First-principles data

CdZn$_{3}$Au$_{2}$Ga$_{2}$S$_{8}$ [P1, no. 1] was studied in r²SCAN, where its bulk modulus equals 58 GPa. Within r²SCAN, Mg4VO5 [C2/m] is found to have a bulk modulus of 172 GPa. AgCuAl2O4 [P-6m2] was studied in r²SCAN, where its bulk modulus equals 181 GPa. NaMn3S6 [P-3m1] was studied in r²SCAN, where its bulk modulus equals 33 GPa. Within r²SCAN, ordered ScSe$_{0.5}$S$_{0.5}$ [R$\bar{3}$m, no. 166] is found to have a bulk modulus of 96 GPa. TiW$_{3}$ [Fm$\bar{3}$m, no. 225] was studied in r²SCAN, where its bulk modulus equals 262 GPa. ScNi3Si2 [C2/m] was studied in r²SCAN, where its bulk modulus equals 168 GPa. CaZrTi$_{2}$O$_{7}$ [P$\bar{1}$, no. 2] was studied in r²SCAN+rVV10, where its bulk modulus equals 181 GPa. orthorhombic LISe was studied in r²SCAN, where its bulk modulus equals 33 GPa. As measured, FeAl2O4 (Fd-3m) has a bulk modulus of 210.3 GPa (spinel, 298 K, adiabatic, ultrasonic pulse). Within r²SCAN, iron(II) aluminate spinel is found to have a bulk modulus of 208 GPa. Within r²SCAN, Ta$_{2}$Co$_{3}$Si [P6$_{3}$/mmc, no. 194] is found to have a bulk modulus of 266 GPa. BiMnInO$_{5}$ [Pbam, no. 55] was studied in r²SCAN+U, where its bulk modulus equals 135 GPa.